Simulation summary

When Cd3S2Se (R3m) is calculated with hybrid DFT (HSE06), the calculated band gap is 1.7 eV.